DFT results

| crystal | case | method | remark | energy of the transition state relative to the gas-phase reactant [eV] |
|---|---|---|---|---|
| CH₃CH(CH₃)OH* dissociation to CH₃C(CH₃)OH* and H* on the PhEt-covered Ru(0001) surface (1.3 PhEt/nm²) | 1.59 nm² cell, PhEt: ethylbenzene | RPBE//rev-vdW-DF2 | any barrier to entering the layer is left out | 1.30 |
| reaction MoCp(CO)2(NO)* → MoCp(CO)2* + NO* on Mo(110) precovered with 9.1 CO per nm² | 1.75 nm² cell | r2SCAN+rVV10//rev-vdW-DF2 | the same calculation in rev-vdW-DF2 missed its lab check on clean surfaces' barriers; the barrier may be too high, as the path starts above the reactants' lowest state; the saddle has no imaginary mode on a rigid slab; a lower path, on which other bonds change too, may exist; any barrier to entering the layer is left out | -3.82 |